Calculated properties

low-density a-InGaZnO₄ (ρ = 5.53 g/cm³), O atom (bonded to 2 Ga and 1 Zn; 2.44 Å from the defect) at interstitial H (charge +1; as a hydroxyl; nearest metals In at 2.6 Å, Ga at 2.6 Å, In at 3.0 Å, Ga at 3.0 Å and Zn at 3.5 Å)
functional: HSE06 on r2SCAN geometries
remark: such values missed their lab check; a learned potential made the glass; includes a lasting rearrangement of the glass
quadrupole coupling C_Q of ¹⁷O: 5.03 MHz